Computed values

1. rhombohedral BaAuZnIn (R3m), substitutional cadmium on the indium site, 1 in 8: HSE06 density of electronic states g(E) within roughly 0.4 eV on either side of the Fermi level 0.544 states/eV per atom
2. tetragonal V<sub>5</sub>Se<sub>4</sub> (I4/m), substitutional silicon on the vanadium site (12-fold site), 20% Si: mTASK density of electronic states g(E) within roughly 0.4 eV on either side of the Fermi level 0.547 states/eV per atom
3. tetragonal V<sub>3</sub>Ag<sub>2</sub> (I4/mmm): PBEsol density of electronic states g(E) within roughly 0.2 eV on either side of the Fermi level 0.800 states/eV per atom, G<sub>H</sub> 50.20 GPa, aggregate Young's modulus Y (VRH) 135.8 GPa, second-order elastic constant C<sub>11</sub> 244.4 GPa, second-order elastic constant C<sub>12</sub> 110.8 GPa, second-order elastic constant C<sub>13</sub> 131.8 GPa
4. Ta<sub>4</sub>Au, (001)-cut slab, about 11 Å thick ({110} on the underlying cubic axes), with Mo for the outermost Ta: r²SCAN E<sub>vac</sub> − E<sub>F</sub> 4.4 eV
5. hexagonal Mg<sub>2</sub>Rh (P-62m), (10-10) surface, 12.9 Å film: r²SCAN E<sub>vac</sub> − E<sub>F</sub> 3.7 eV
6. Nb3WSi2C6 (P3m1), Sn substituting for Si (site 1 of 2), 1 in 6: HSE06 energy of substitution 1.3 eV
7. CuGe2P3 (Imm2), neutral Cu vacancy, 30-atom cell, from the pure elements: HSE06 (remark: doubtful: it includes the strain energy of another functional's geometry) energy of formation 1.6 eV
8. tetragonal Ti<sub>3</sub>Ta<sub>2</sub>NbRu<sub>6</sub> (I4mm), neutral titanium vacancy (site 3 of 3), 24-atom cell: r²SCAN density of electronic states g(E) within roughly 0.4 eV on either side of the Fermi level 0.542 states/eV per atom
9. rhombohedral SrNiH<sub>6</sub> (R-3m): PBEsol electron effective mass m* 0.40 mₑ
10. orthorhombic ZrTa<sub>3</sub>Ga<sub>2</sub> (Fmm2), (110) surface, 6.7 Å film: HSE06 density of electronic states g(E) within roughly 0.2 eV on either side of the Fermi level 0.613 states/eV per atom
11. tetragonal ordered Mg<sub>0.5</sub>Cd<sub>0.5</sub>Te (I-42d): PBEsol harmonic mean of the directional hole effective masses 0.286 mₑ, G<sub>H</sub> 12.66 GPa, aggregate Young's modulus Y (VRH) 34.24 GPa, second-order elastic constant C<sub>11</sub> 48.52 GPa, second-order elastic constant C<sub>12</sub> 33.26 GPa, second-order elastic constant C<sub>13</sub> 33.45 GPa
12. rhombohedral La<sub>3</sub>Ir<sub>2</sub> (R-3), substitutional yttrium on the lanthanum site (14-fold site), 1 in 18: PBEsol energy of substitution -0.3 eV
13. orthorhombic SrGa<sub>4</sub>O<sub>7</sub> (Pmn2<sub>1</sub>), neutral gallium vacancy (site 1 of 2), 48-atom cell: r²SCAN net spin magnetic moment per cell 1 μ_B, largest atomic spin magnetic moment 0.732 μ_B
14. Ti2SiAsTe2 (P-4m2): r2SCAN+D3(BJ) E<sub>form</sub> -0.7 eV per atom
15. FePt2Ni (P4mm), neutral Fe vacancy, 32-atom cell, from the pure elements: PBEsol energy of formation 1.9 eV
16. La2Cu4Ge3As (P4mm), Zn substituting for Ge (site 1 of 3), 1 in 9: r²SCAN energy of substitution 0.7 eV
17. ZrV2B2 (I4/mmm): r²SCAN unit-cell edge length a 3.417 Å, lattice parameter c 9.967 Å
18. tetragonal Fe<sub>2</sub>Co<sub>3</sub>Pt<sub>5</sub> (P4/mmm), (110) surface, 3.8 Å film: PBEsol+DMFT largest paramagnetic-state d-shell local moment at long times 2.919 μ_B, highest instantaneous on-site magnetic moment of the d electrons 3.053 μ_B
19. Ba3Rh2BiO9 (P-3m1): r²SCAN unit-cell edge length a 5.854 Å, lattice parameter c 7.203 Å
20. orthorhombic BaZn<sub>2</sub>Al<sub>5</sub> (Immm), (100) surface, 8.5 Å film: GAM E<sub>vac</sub> − E<sub>F</sub> 3.6 eV
21. TeSeF (P-1): LDA (remark: doubtful: it includes the strain energy of another functional's geometry) E<sub>form</sub> -0.9 eV per atom
22. tetragonal Fe<sub>14</sub>AlSi (P4/mmm), neutral iron vacancy (site 4 of 5), 32-atom cell, from the pure elements: MACE-MPA-0 (machine-learned potential) energy of formation 2.3 eV
23. rhombohedral AuCoO<sub>2</sub> (R-3m): HSE12s theoretical bandgap energy 1.8 eV
24. tetragonal LaCu<sub>2</sub>GeSi (I4mm), neutral copper-on-lanthanum antisite, 25-atom cell: HSE06 density of electronic states g(E) within roughly 0.4 eV on either side of the Fermi level 0.266 states/eV per atom